{"formula": "GaTlBa4", "sg": "P4/mmm", "xc": "r2SCAN", "E_form [eV/atom]": -0.35}
{"formula": "In2Sr3P4", "sg": "Pnnm", "xc": "r2SCAN+rVV10", "E_form [eV/atom]": -1.03}
{"formula": "HgC4F6", "sg": "P-1", "xc": "r2SCAN+D4", "E_form [eV/atom]": -0.87}
{"formula": "ZnMg2BN3", "sg": "P63/mmc", "xc": "r2SCAN+rVV10", "E_form [eV/atom]": -0.89}
{"formula": "ordered LiTa0.5Nb0.5O3", "sg": "R3", "xc": "r2SCAN", "E_form [eV/atom]": -2.83}
{"formula": "AlBa4Si3", "sg": "C2/m", "xc": "r2SCAN", "E_form [eV/atom]": -0.45}
{"formula": "Ba(SCN)2 (barium thiocyanate)", "sg": "C2/m", "xc": "r2SCAN", "E_form [eV/atom]": -0.55}
{"formula": "In2IrLa6", "sg": "P-62m", "xc": "PBEsol", "E_form [eV/atom]": -0.44}
{"formula": "Li4LaBi3", "sg": "P4/mmm", "xc": "PBE", "E_form [eV/atom]": -0.57}
{"formula": "BiSrRbO3", "sg": "P63", "xc": "r2SCAN", "E_form [eV/atom]": -1.96}
{"formula": "NiMo3B3", "sg": "Cmcm", "xc": "r2SCAN+rVV10", "E_form [eV/atom]": -0.53}
{"formula": "NaSbO3 (sodium metaantimonate)", "sg": "R-3c", "xc": "r2SCAN", "E_form [eV/atom]": -1.73}
{"formula": "phenakite-type lithium selenate", "xc": "r2SCAN", "E_form [eV/atom]": -1.57, "measured": "formation enthalpy = -1127.7 kJ/mol, or -1.6697 eV/atom (single crystal, 298.15 K, solution calorimetry)"}
{"formula": "ZrSe2S", "sg": "P21/m", "xc": "HSE06+D3", "E_form [eV/atom]": -1.34}
{"formula": "Y6WO12", "sg": "R-3", "xc": "r2SCAN", "E_form [eV/atom]": -3.63, "measured": "formation enthalpy = -6694 kJ/mol"}
{"formula": "SnPtRhLu", "sg": "F-43m", "xc": "r2SCAN", "E_form [eV/atom]": -0.88}
{"formula": "HgBr2", "sg": "R-3m", "xc": "r2SCAN+D4", "E_form [eV/atom]": -0.53, "measured": "HgBr2 (orthorhombic, Cmc21): formation enthalpy = -170.7 kJ/mol (298.15 K)"}
{"formula": "Na2TeO4 (sodium tellurate(VI))", "sg": "Cmmm", "xc": "r2SCAN", "E_form [eV/atom]": -1.51, "measured": "Na2TeO4 (phase not stated): formation enthalpy = -1309 kJ/mol, or -1.938 eV/atom"}
{"formula": "TlHg3", "sg": "Pm-3m", "xc": "r2SCAN", "E_form [eV/atom]": -0.04}
{"formula": "Ga2TeSe2", "sg": "Cc", "xc": "r2SCAN+rVV10", "E_form [eV/atom]": -0.58}
{"formula": "AlTaSc2C2", "sg": "P63/mmc", "xc": "PBEsol", "E_form [eV/atom]": -0.68}
{"formula": "AlLi3", "sg": "I4/mmm", "xc": "PBEsol", "E_form [eV/atom]": -0.10}
{"formula": "AgNaO", "sg": "Cmme", "xc": "r2SCAN", "E_form [eV/atom]": -0.88}
{"formula": "o-zirconium ruthenium phosphide", "xc": "r2SCAN", "E_form [eV/atom]": -1.22}